ωB97M-V//ωB97X-D3(BJ) predicts that the oxidative addition RuH2(PF3)3(g) + H2(g) → RuH4(PF3)3(g) (remark: this method missed its lab check on transition metals' reaction enthalpies; a species has a lower, rearranged form) has a ΔG_rxn (100 °C, 1 bar) of -16.2 kJ/mol, a ΔG_rxn (200 °C, 1 bar) of -3.2 kJ/mol, a ΔG_rxn (300 °C, 1 bar) of 9.9 kJ/mol and a ΔG_rxn (400 °C, 1 bar) of 23.0 kJ/mol.
ωB97M-V//ωB97X-D3(BJ) gives the gas-phase reaction HfI4 + SiH3OSiOSiH3 → Hf(SiI(OSiH3)2)I3 (second reactant: a molecular model of a twofold Si, which is a silylene; surface modeled: silica) (remark: not checked against measurements; the new group bends back onto the metal, which a surface may not allow; the bond is only partly broken in the product) a ΔG_rxn (100 °C, 1 bar) of 9.1 kJ/mol.